Simulation summary

| Compound | Symmetry | System | Method | Remark | Result |
|---|---|---|---|---|---|
| bare Cu(111) | - | reaction SiMe3(NEt2) → SiMe3* + NEt2* (SiMe3(NEt2) = (diethylamino)trimethylsilane), 0.88 nm² cell, gas at 10 Pa | transition-state theory on optB88-vdW//r2SCAN+rVV10 | r2SCAN+rVV10 missed its lab check on sticking probabilities; crowded by its periodic images; with estimated vibrations | log10 of the surface reaction rate constant relative to the adsorbed state, k in s⁻¹, T = 250 °C -6.7 |
| the aqueous cleavage of the Si-Ge bond of SiH2F-GeH3 (a cluster model of SiGe) by OH⁻ | - | 3 further explicit waters, etchant at 1 mol/L, associative path | DLPNO-CCSD(T)/CBS//B3LYP-D4 plus ωB97M-V/SMD solvation | this method missed its lab check; the change with temperature is unreliable; rough, as its top isn't a saddle; ωB97M-V's barriers for Ge and SiGe are far above those from measured etch rates | log₁₀(k_TST/s⁻¹) per bond (80 °C, [etchant] = 1 M) 6.3 |
| molybdenum (110) surface, bare before adsorption, with 14.3 × 10¹⁴ N atoms/cm² adsorbed | - | 0.84 nm² cell | r2SCAN+rVV10 | a rebuilt layer, which a real surface needn't reach; from a provisional projection | ⟨ICOHP⟩ of intact Mo–Mo back bonds, before modification, surface Mo sites taking up 1 added N -2.03 eV; back-bond strength as mean ICOHP after modification, intact Mo–Mo bonds of surface Mo bonded to 1 added N -1.85 eV |
| one adsorbed Cu atom on a (111)-oriented Ir substrate compressed by 1.5% along both in-plane directions | - | - | transition-state theory on PBEsol with r2SCAN+rVV10's prefactor | not checked against measurements; only a scale, as the barrier is under 3 kT | hopping rate per path in the easiest direction at 400 °C 1.5e+11 s⁻¹ |
| 3C-SiC | #216 | nickel on the carbon site (NiC), charge +2, Ni relaxed off the site, like an interstitial beside a vacancy, no free-carrier scattering, 1e20 defects/cm³ | PBEsol (partly with r2SCAN force constants) + T-matrix and Boltzmann transport | the same calculation in r2SCAN missed its lab check on dopants that give free carriers; the defect's scattering is probably a little low; from a small supercell, whose images affect the defect strongly | average defect scattering rate of 2 THz phonons from the force-constant difference alone 0.71 ns⁻¹; average defect scattering rate of 3 THz phonons from the force-constant difference alone 6.1 ns⁻¹; average defect scattering rate of 4 THz phonons from the force-constant difference alone 67 ns⁻¹; average defect scattering rate of 6 THz phonons from the force-constant difference alone 110 ns⁻¹; average defect scattering rate of 8 THz phonons from the force-constant difference alone 140 ns⁻¹; average defect scattering rate of 12 THz phonons from the force-constant difference alone 130 ns⁻¹ |
| ordered Ge0.25Si0.75 | #115 | iridium on the germanium site (IrGe), an ordered alloy | HSE06 | this method missed its lab check | maximum stable charge state 1 e; minimum stable charge state -1 e |
| α-Al2O3 | #167 | carbon–hydrogen complex (C_{O}–H_{i}), charge 0, spin 1/2, about C1 symmetry, nucleus: H with 1 C at 1.09 Å and 1 Al at 1.86 Å, part of the defect, 1.09 Å from the atom with the most spin | DD-PBE0 on HSE06 geometries | - | ¹H Fermi contact coupling -24.0 MHz; ¹H dipolar hyperfine coupling T (A∥ = a_iso + 2T) -17.9 MHz; atomic spin population (Voronoi partitioning) 0.066 electrons |
| TiN | Fm-3m | interstitial Fe | RPBE on r2SCAN geometries | not checked against measurements | heat of solution of Fe from bulk iron 6.27 eV |
| CH2CH/Al3Ti(110) (Al-terminated) | - | - | rev-vdW-DF2 | this method missed its lab check | formation energy ΔE_f with respect to gaseous CH4 and H2 2.13 eV |
| RuSi | Pm-3m | free-standing 1.02 nm thick (100) film, 7 atomic layers, both faces Si-terminated, 300 K, current along [010] | PBEsol + non-self-consistent spin-orbit coupling on rescaled r2SCAN geometries | not checked against measurements; functionals differ widely on its moments | ballistic conductance per unit width at E − E_F = -0.2 eV 9.38 G₀/nm; ballistic conductance per unit width at E − E_F = -0.1 eV 11.0 G₀/nm; ballistic conductance per unit width at E − E_F = +0.1 eV 10.9 G₀/nm; ballistic conductance per unit width at E − E_F = +0.2 eV 10.4 G₀/nm |
| gas-phase formation of Hf(SiCl3)Cl3 and HCl from HfCl4 and SiHCl3 by silylation | - | - | ωB97X-D3(BJ) | - | reaction entropy change ΔS at 298 K and a pressure of 1 bar -2.3 J/(mol K); zero-point energy correction to the reaction enthalpy -7.3 kJ mol⁻¹ |
| coincidence interface of Cu(111) with Ti-terminated TiN(111) | - | matched at 4:3 surface cells, rotated by 30°, TiN strained by -2.4% and -2.4% | r2SCAN+rVV10 | not checked against measurements; an idealized interface | cleavage energy within the Cu, with the interfacial Cu layer remaining attached 3.58 J m⁻² |
| gas-phase reaction GaH3 + H2S → GaH2(SH) + H2 | - | - | r2SCAN-D4//PBE0-D3(BJ) | not checked against measurements; the barrier from the reactants' complex may be much higher | ΔH‡ (298 K), one step, relative to separated reactants 5.3 kJ mol⁻¹ |
| gaseous BH2(CF3)⁻ | - | doublet, anion of: (trifluoromethyl)borane | ωB97X-D3(BJ) | - | vibrational zero-point energy 0.855 eV; smallest harmonic wavenumber 139 cm⁻¹; highest ν_harm 2572 cm⁻¹ |
| gas-phase ion-pair formation e⁻ + 4-MeC6H4NH2 → C7H8N⁺ (SMILES Cc1ccc([NH])cc1) + H⁻ + e⁻ | - | parent molecule: 4-methylaniline | CCSD(T)//ωB97X-D3(BJ) | not checked against measurements | 0 K thermochemical limit for the reaction 10.68 eV |
| diamond cubic Si | - | germanium–vacancy complex (GeSi–VSi), charge +1, spin 1/2, about Cs symmetry, nucleus: Ge with 3 Si at 2.40 to 2.44 Å, part of the defect, 3.78 Å from the atom with the most spin | PBEsol on HSE06 geometries | sensitive to the k-mesh; the isotropic part lacks core polarization | isotropic hyperfine coupling A_iso of the ⁷³Ge nucleus -46.1 MHz; uniaxial part (A∥ − A_iso)/2 of the Ge-73 hyperfine tensor -3.42 MHz |
| rocksalt ZrN | #225 | carbon on the nitrogen site (CN) | r2SCAN | not checked against measurements | V_rel 2.1 Å³; dE_f/dε for biaxial strain in the (001) plane, tension positive -54 meV/%; strain derivative of the defect formation energy under uniaxial tension along [100] -22 meV/% |
| H3PO4-promoted hydrolytic cleavage of the Si–O bond of Si(NH2)3-OSiH3 (a cluster representing silicon oxynitride) in water | - | 3 further explicit waters, etchant at 1 mol/L, associative path | r2SCAN-D4/SMD//B3LYP-D4 | this method missed its lab check; the change with temperature is unreliable; probably overstates the barrier, as another protonated group would leave first | log₁₀(k_TST/s⁻¹) per bond (80 °C, [etchant] = 1 M) -0.9; log₁₀(k_TST/s⁻¹) per bond (160 °C, [etchant] = 1 M) 1.6 |
| fluorinated hexagonal wurtzite (P6_3mc) ZnO(10-10) with 11.9 F/nm² | - | ligand transfer F* + In(CH3)3 → CH3* + InF(CH3)2, which hands CH3 to a top Zn atom (originally bonded to 4 F and 1 O), 1.34 nm² cell | transition-state theory on HSE06-D3(BJ)//r2SCAN+rVV10 | r2SCAN+rVV10 missed its lab check on barriers; a higher saddle may lie on the way; the barrier may be largely the molecule's release from another site; the products lie above the transition state; the surface is metastable, as it has a lower form | log10(k/s⁻¹) from the adsorbed state at 150 °C 9.6; log10(k/s⁻¹) from the adsorbed state at 250 °C 10.3; log10(k/s⁻¹) from the adsorbed state at 350 °C 10.7 |
| SiF3-NHSiH3 + 2 HF reaction in water (Si–N cleavage, silicon nitride cluster model) | - | 3 further explicit waters, etchant at 1 mol/L, its parts already together, associative path | LC-ωPBE-D3(BJ)/SMD//B3LYP-D4 | this method missed its lab check | relative Gibbs energy of the pre-reactive complex (25 °C, separated reactants as zero) 27.2 kJ mol⁻¹; Gibbs free energy difference ΔG at 25 °C of transition state 1 (Si-F formation accompanied by H transfer) with respect to the sum of the isolated reactants 32.2 kJ mol⁻¹; G(first intermediate, adduct) − G(separated reactants) at 25 °C 8.7 kJ mol⁻¹; G_rel of intermediate 2 (adduct, 25 °C, reference: reactants at infinite separation) -18.2 kJ mol⁻¹; ΔG(TS3) vs. separated reactants (Si–F formation, H transfer, 25 °C) -4.8 kJ mol⁻¹; ΔG(INT3, adduct) vs. separated reactants at 25 °C -62.3 kJ mol⁻¹ |
| hexagonal Pd2As | - | r2SCAN structure | HSE06 | - | ⟨v_F⟩ 5.93 ×10⁵ m/s |
| Ta2N | #162 | hydrogen in an interstitial position (H_{i}), under 1 bar of H2, if no compound forms | r2SCAN+rVV10 on rescaled r2SCAN geometries | not checked against measurements | log₁₀ solubility of H (H/host atomic ratio) at 100 °C -6.7; log₁₀ solubility of H (H/host atomic ratio) at 400 °C -5.3; log₁₀ solubility of H (H/host atomic ratio) at 800 °C -4.6 |
| gas-phase reaction Al(CH3CH(CH3)O)(CH3)2 + Si(NH2)4 → Al(CH3)2(NH2) + Si(NH2)3(OCH(CH3)2) | - | second reactant: a molecular model of an amino group; surface modeled: silicon nitride | ωB97M-V//ωB97X-D3(BJ) | - | quantum tunnelling correction factor at 100 °C from the Eckart model for the highest transition state 1; quantum tunnelling correction factor at 200 °C from the Eckart model for the highest transition state 1; quantum tunnelling correction factor at 300 °C from the Eckart model for the highest transition state 1; quantum tunnelling correction factor at 400 °C from the Eckart model for the highest transition state 1 |
| amorphous In-Ga-Zn oxide (In:Ga:Zn = 10:1:1) | - | O atom (bonded to 4 In; 2.88 Å from the defect) at an O vacancy holding one H (charge -1; as H on metal; the missing O was bonded to 4 In; nearest metals In at 2.2 Å, In at 2.2 Å, In at 2.2 Å, In at 2.3 Å and In at 3.6 Å) | r2SCAN | not checked against measurements; a learned potential made the glass; it may ionize in a larger cell; metals trap two of the electrons, and in HSE06 such forms are almost never as stable as charge +1; without the cell's charged background, about 0.2 eV higher per unit of positive charge; with the core hole its sign may differ | O 1s binding energy shift in the initial-state approximation, relative to the O mean in the pristine film 0.23 eV; initial-state ΔBE(O 1s) vs. the same atom without the defect 0.24 eV |
| clean (110) facet of W | - | tetrakis(ethylmethylamido)hafnium adsorbed on a full inhibitor layer of bis(dimethylamino)dimethylsilane (bound by SiMe2(NMe2)2 → SiC4H12N* + C2H6N*; 1.3 per nm²), less one molecule per cell,, 1.48 nm² cell | transition-state theory on r2SCAN+rVV10 | not checked against measurements; with estimated vibrations | Arrhenius activation energy of molecular desorption at 250 °C 2.38 eV; log10 of the desorption prefactor of the molecularly adsorbed species in s⁻¹ at 250 °C 24.1; base-10 logarithm of the rate constant for desorption of the intact molecule in s⁻¹ at 150 °C -4.3; base-10 logarithm of the rate constant for desorption of the intact molecule in s⁻¹ at 250 °C 1.2; base-10 logarithm of the rate constant for desorption of the intact molecule in s⁻¹ at 350 °C 4.9 |
| low-density amorphous InGaZnO4 (5.24 g/cm³) | - | O atom (bonded to 1 Ga and 2 Zn; 3.65 Å from the defect) at interstitial H (charge -1; as a hydroxyl; nearest metals Ga at 2.4 Å, Zn at 2.5 Å, Zn at 2.5 Å, In at 2.6 Å and In at 3.1 Å) | HSE06 on r2SCAN geometries | such values missed their lab check; a learned potential made the glass; metals trap two of the electrons, and in HSE06 such forms are almost never as stable as charge +1; includes a lasting rearrangement of the glass | C_Q(¹⁷O) 5.25 MHz |
| cubic Y2O3 | #206 | lead on the yttrium site (PbY), on the 8a site with 6 O neighbours at a mean 2.28 Å | DD-RSH-CAM | the carriers may be the host's own; a charge may not be stable; this method missed its lab check | minimum stable charge state -3 e |
| pair of neutral Mg and Sr atoms in vacuum | - | lowest electronic state found, relative to the separate atoms | scalar-relativistic MP2 | not checked against measurements | E_int at R = 3.5 Å 0.083 eV; E_int at R = 3.75 Å -0.010 eV |
| regular Si-N bond near the interface of Si3N4 on Si(001) | - | 0.5 Å into the Si from interface 1, total charge 0, reaction: Si-N + H2O → Si-OH + H-N | HSE06 | one path at one site in one model; the start is hardly a minimum; not checked against measurements | IS energy referenced to the separated reactants, neutral site and gas-phase H2O 0.89 eV |
| β-ZrF4(100) with one added ZrF4 unit | - | reaction Zr* + F* + Hhfac(g) → Zr(hfac)* + HF(g) at the added Zr atom (originally bonded to 6 F), 1.54 nm² cell | ωB97M-V//r2SCAN+rVV10 | not checked against measurements | ligand-uptake reaction energy -0.60 eV |
| amorphous mixed oxide of indium, gallium and zinc in the atomic proportions 2:2:1 | - | Ga atom (with a share of the trapped electrons; neighbours O at 1.85, 1.87 and 1.91 Å; nearest metal In at 2.69 Å; 5.87 Å from the defect) at interstitial H (charge -1; as a hydroxyl; nearest metals Zn at 2.5 Å, In at 2.6 Å, In at 2.6 Å, Zn at 2.9 Å and Ga at 3.0 Å) | HSE06 ΔSCF on r2SCAN geometries | not checked against measurements; a learned potential made the glass; metals trap two of the electrons, and in HSE06 such forms are almost never as stable as charge +1; includes a lasting rearrangement of the glass; without the cell's charged background, about 0.2 eV higher per unit of positive charge | E_B(Ga 2p) − ⟨E_B(Ga 2p, defect-free film)⟩ -0.83 eV |
| amorphous In-Zn-O with In:Zn = 1:3 | - | Zn atom (bonded to 4 O; 3.77 Å from the defect) at an O vacancy (charge +2; the missing O was bonded to 1 In and 3 Zn; nearest metals Zn at 1.7 Å, In at 2.0 Å, Zn at 2.6 Å, Zn at 3.1 Å and Zn at 3.2 Å) | HSE06 on r2SCAN geometries | such values missed their lab check; a learned potential made the glass | C_Q(⁶⁷Zn) 20.4 MHz |